DFT results

At the SevenNet-l3i5 (machine-learned potential) level, Cs$_2$GeF$_2$Cl$_4$ [I4/mmm] (+2% biaxial strain parallel to (001)) shows an E(ε) − E(0) of 0.610 meV atom⁻¹ and a half-trace of the in-plane stress tensor (compression negative) of 0.155 GPa.
At the GAM level, B$_3$N$_2$P [I$\bar{4}$m2] ((110)-plane biaxial strain: +1.5%, cell clamped out of plane) shows an E(ε) − E(0) of 6.571 meV atom⁻¹ and a half-trace of the in-plane stress tensor (compression negative) of 9.495 GPa.
At the DFT-r2SCAN level, Al$_2$Tl$_2$SSe$_3$ [P3m1] (-1% biaxial strain parallel to (0001)) shows an E(ε) − E(0) of 1.817 meV atom⁻¹ and a half-trace of the in-plane stress tensor (compression negative) of -1.279 GPa.
At the DFT-PBEsol level, B$_2$AsSb [P$\bar{4}$m2] (under uniaxial strain of -0.75% in the [001] direction) shows an E(ε) − E(0) of 0.565 meV atom⁻¹ and a uniaxial stress (tension positive) of -1.494 GPa.
At the BLYP level, NaHf$_2$N$_3$ [P$\bar{3}$m1] (+1% biaxial strain parallel to (0001)) shows an E(ε) − E(0) of 3.260 meV atom⁻¹ and a half-trace of the in-plane stress tensor (compression negative) of 4.335 GPa.
According to DFT-PBEsol, Ir$_3$Ga$_2$Al [P4/mmm] (+0.75% biaxial strain parallel to (001)) has an E(ε) − E(0) of 1.794 meV atom⁻¹ and a half-trace of the in-plane stress tensor (compression negative) of 2.531 GPa.
At the DFT-PBEsol level, NiAs-type MgSe (+3% biaxial strain parallel to (0001)) shows an E(ε) − E(0) of 14.38 meV atom⁻¹ and a half-trace of the in-plane stress tensor (compression negative) of 3.991 GPa.
At the r2SCAN+rVV10 level, LaCu$_2$InO$_4$ [P$\bar{3}$m1] (-1.5% biaxial strain parallel to (0001)) shows an E(ε) − E(0) of 3.542 meV atom⁻¹ and a half-trace of the in-plane stress tensor (compression negative) of -2.417 GPa.
According to DFT-r2SCAN, In4AlGaN6 [Pm] (-1% uniaxial strain along [100]) has an E(ε) − E(0) of 0.829 meV atom⁻¹ and a uniaxial stress (tension positive) of -1.893 GPa.
At the DFT-r2SCAN level, CdHfO3 [R-3] (+2.4% biaxial strain in the (10-10) plane, other dimensions held) shows an E(ε) − E(0) of 14.97 meV atom⁻¹ and a half-trace of the in-plane stress tensor (compression negative) of 7.205 GPa.
According to DFT (LDA), AlB$_3$N$_4$ [P$\bar{4}$m2] (+1.2% biaxial strain parallel to (001)) has an E(ε) − E(0) of 4.274 meV atom⁻¹ and a half-trace of the in-plane stress tensor (compression negative) of 8.273 GPa.
According to MACE-MPA-0 (machine-learned potential), MnTe [Cmc2$_1$] ([100] axis strained by +2.4%, remaining dimensions unchanged) (remark: doubtful) has an E(ε) − E(0) of 3.118 meV atom⁻¹ and a uniaxial stress (tension positive) of 1.280 GPa.
At the DFT-PBEsol level, In$_3$GaP$_3$As [Cm] (+1.2% biaxial strain parallel to (001)) shows an E(ε) − E(0) of 2.434 meV atom⁻¹ and a half-trace of the in-plane stress tensor (compression negative) of 1.305 GPa.
At the r2SCAN+D3(BJ)-ATM level, LiYCl4 [C2/m] (+1% uniaxial strain along [010]) shows an E(ε) − E(0) of 0.388 meV atom⁻¹ and a uniaxial stress (tension positive) of 0.494 GPa.
At the DFT-PBEsol level, Y$_2$C$_3$N$_6$ [C2/m] (-3% biaxial strain parallel to (001)) shows an E(ε) − E(0) of 12.52 meV atom⁻¹ and a half-trace of the in-plane stress tensor (compression negative) of -5.628 GPa.
At the SevenNet-l3i5 (machine-learned potential) level, GaS [Pnnm] ([100] axis strained by +2%, remaining dimensions unchanged) shows an E(ε) − E(0) of 0.874 meV atom⁻¹ and a uniaxial stress (tension positive) of 0.567 GPa.
According to DFT-r2SCAN, Li$_3$Tl$_2$Br$_5$ [C2/m] (-0.5% biaxial strain parallel to (001)) has an E(ε) − E(0) of 0.174 meV atom⁻¹ and a half-trace of the in-plane stress tensor (compression negative) of -0.200 GPa.
According to MACE-MPA-0 (machine-learned potential), MgZn4SeTe4 [Imm2] (-1.2% uniaxial strain along [001]) has an E(ε) − E(0) of 0.403 meV atom⁻¹ and a uniaxial stress (tension positive) of -0.358 GPa.
According to MACE-MPA-0 (machine-learned potential), BaAg2SnS4 [I222] (-1.2% uniaxial strain along [010]) has an E(ε) − E(0) of 0.334 meV atom⁻¹ and a uniaxial stress (tension positive) of -0.343 GPa.
According to MACE-MPA-0 (machine-learned potential), Ge3Si6C [Cm] (+3% uniaxial strain along [001], other dimensions held) has an E(ε) − E(0) of 7.848 meV atom⁻¹ and a uniaxial stress (tension positive) of 4.263 GPa.
According to SCAN+rVV10, FrInO$_2$ [I$\bar{4}$2d] (under uniaxial strain of +2% in the [100] direction) has an E(ε) − E(0) of 1.861 meV atom⁻¹ and a uniaxial stress (tension positive) of 1.504 GPa.
According to DFT-r2SCAN, CdZn$_4$Se$_4$Te [R3m] (-1.6% biaxial strain parallel to (11$\bar{2}$0)) has an E(ε) − E(0) of 4.379 meV atom⁻¹ and a half-trace of the in-plane stress tensor (compression negative) of -1.762 GPa.
At the SevenNet-0+D3(BJ) (machine-learned potential) level, SrCuO6I [P312] (+1.5% uniaxial strain along [1-100], other dimensions held) shows an E(ε) − E(0) of 1.427 meV atom⁻¹ and a uniaxial stress (tension positive) of 2.186 GPa.
At the DFT-r2SCAN level, FrRb$_2$TaO$_4$ [I$\bar{4}$2m] (-2% biaxial strain parallel to (001)) shows an E(ε) − E(0) of 2.337 meV atom⁻¹ and a half-trace of the in-plane stress tensor (compression negative) of -0.706 GPa.
At the PBEsol+D3(BJ) level, GaAlSeS [P3m1] (-2% biaxial strain parallel to (0001)) shows an E(ε) − E(0) of 7.361 meV atom⁻¹ and a half-trace of the in-plane stress tensor (compression negative) of -2.699 GPa.
At the PBEsol+U level, BaAg2TiF8 [P2/m] (+1.5% biaxial strain in the (100) plane, other dimensions held) shows an E(ε) − E(0) of 2.641 meV atom⁻¹ and a half-trace of the in-plane stress tensor (compression negative) of 1.755 GPa.
At the CHGNet 0.3.0 (machine-learned potential) level, CaYIrRh3 [R3m] (+2.4% shear strain between [0001] and [1-100]) shows an E(ε) − E(0) of 1.280 meV atom⁻¹ and a τ of 0.945 GPa.
According to AM05, tetragonal Cu$_2$CdGeSe$_4$ ([100] axis strained by +1.6%, remaining dimensions unchanged) has an E(ε) − E(0) of 1.487 meV atom⁻¹ and a uniaxial stress (tension positive) of 1.248 GPa.
At the DFT-r2SCAN level, trigonal AgC2N3 [P3121] (+1% uniaxial strain along [1-100]) shows an E(ε) − E(0) of 0.039 meV atom⁻¹ and a uniaxial stress (tension positive) of 0.085 GPa.
According to DFT (LDA), Ca2NI [P63/mmc] (+3% biaxial strain in the (10-10) plane) has an E(ε) − E(0) of 14.14 meV atom⁻¹ and a half-trace of the in-plane stress tensor (compression negative) of 3.331 GPa.
According to rMS-RPBEl, TiSiC$_2$ [P6$_3$mc] (-1.5% biaxial strain parallel to (10$\bar{1}$0)) has an E(ε) − E(0) of 5.834 meV atom⁻¹ and a half-trace of the in-plane stress tensor (compression negative) of -5.157 GPa.
According to DFT-PBEsol, Ba$_2$CaO$_3$ [C2/c] (+2.4% shear deformation between [001] and [010]) has an E(ε) − E(0) of 0.839 meV atom⁻¹ and a τ of 0.562 GPa.